Computed values

| compound | system | method | remark | dissociation energy (T = 0 K) [eV] |
|---|---|---|---|---|
| gas-phase dissociation SnMe(OH)2⁺ → Sn(OH)2 + CH3⁺ | - | ωB97M-V//ωB97X-D3(BJ) | not checked against measurements | 3.31 |
| dissociation of Rh(CO)$_3$(NO)⁺ into Rh(CO)$_3$⁺ and NO in the gas phase | - | ωB97M-V//ωB97X-D3(BJ) | not checked against measurements; far from the other functionals | 1.14 |
| gas-phase dissociation of the loosely bound RuCl2(CO)4⁻ complex into RuCl(CO)4⁻ and Cl | - | ωB97M-V//ωB97X-D3(BJ) | not checked against measurements | 2.25 |
| IrOF⁺ → O⁺ + IrF in the gas phase | - | ωB97M-V//ωB97X-D3(BJ) | not checked against measurements; includes a large, rough spin-orbit shift | 8.72 |
| WI⁻ formation by gas-phase elimination of atomic O from WOI⁻ | - | ωB97M-V//ωB97X-D3(BJ) | not checked against measurements; a ground state's spin is unsure | 7.58 |
| gas-phase dissociation Zn(OAc)2⁺ (rearranged) → Zn(OAc) + OAc⁺ (rearranged) | - | ωB97M-V//ωB97X-D3(BJ) | not checked against measurements | 2.22 |
| CF⁻ formation by gas-phase elimination of atomic F from CF$_2$⁻ | - | ωB97M-V//ωB97X-D3(BJ) | not checked against measurements | 5.07 |
| gas-phase dissociation nPrCOOH⁺ (rearranged) → CH2C(O)OH + C2H5⁺ | parent molecule: butyric acid | ωB97M-V//ωB97X-D3(BJ) | not checked against measurements | 2.29 |